compound & space group & functional & Debye temperature from elastic wave velocities [K] \\
\hline
RuN2 & Pnnm & HSE06 hybrid DFT & 779.8 \\